Calculated properties

Within r2SCAN+SOC, hole carriers in bismuth oxysulphide (Bi2O2S) [I4/mmm] (remark: The undoped crystal's own electrons and holes change the coefficient by 10 μV/K or more up to 10¹⁹ per cm³ at 900 K, and the second set's often at heavier doping and lower temperature too. Those values hang on the gap, and on giving electrons and holes the same relaxation time. r2SCAN usually makes a gap too narrow. HSE06 gives these bands a gap of 1.27 eV) is found to have a Seebeck coefficient at 600 K (doping 1e+18 per cm³) of 839 μV/K, a Seebeck coefficient at 600 K (doping 1e+19 per cm³) of 642 μV/K, a Seebeck coefficient at 600 K (doping 1e+20 per cm³) of 444 μV/K and a Seebeck coefficient at 600 K (doping 1e+21 per cm³) of 242 μV/K.
Cu2HgSnSe2S2 [Fmm2] was studied in r2SCAN, where its formation energy equals -0.35 eV/atom.
FeGeO3 clinopyroxene [C2/c] was studied in HSE06, where its electronic permittivity equals 3.65, its refractive index equals 1.91, its birefringence equals 0.053, its reflectance below the gap equals 0.098 and its electronic polarisability equals 6.42 Å³ per formula unit.
Within r2SCAN+rVV10, SrCaY4S8 [R3m] (at T = 300 K) is found to have a cubic forces at classical thermal displacements percent of harmonic of 19, a four phonon percent of heat carrying phonons scattering of 6 and a tunnelling percent of conductivity of 5.
Within r2SCAN, Zr3ZnO [Cmcm] is found to have an electron phonon coupling lambda of 0.50, a three lowest branches share of lambda of 25 %, a superconducting temperature of 1.3 K, a superconducting temperature anisotropic of 1.4 K, a superconducting temperature by McMillan's formula of 1.5 K and a superconducting temperature by Allen and Dynes formula of 1.5 K.
RbInTe2 [I4/mcm] was studied in HSE06, where its electronic permittivity equals 6.29, its refractive index equals 2.51, its birefringence equals 0.411, its reflectance below the gap equals 0.185 and its electronic polarisability equals 21.9 Å³ per formula unit.
ZnBeS2 [P3m1] (at 300 K) was studied in r2SCAN, where its median free path (heat carriers) equals 170 nm, its median speed (heat carriers) equals 3.4 km/s and its median lifetime (heat carriers) equals 40 ps.
Within r2SCAN+SOC, silicon monophosphide (SiP) [R-3m] (remark: The undoped crystal's own electrons and holes change the coefficient by 10 μV/K or more up to 10¹⁸ per cm³ at 600 K and up to 10¹⁹ at 900 K, and the second set's often at heavier doping and lower temperature too. Those values hang on the gap, and on giving electrons and holes the same relaxation time. r2SCAN usually makes a gap too narrow. HSE06 gives these bands a gap of 1.09 eV) is found to have a undoped Seebeck coefficient (a, 600 K) of -526 μV/K, a undoped Seebeck coefficient (a, 900 K) of -417 μV/K, a undoped Seebeck coefficient (c, 600 K) of 344 μV/K and a undoped Seebeck coefficient (c, 900 K) of 258 μV/K.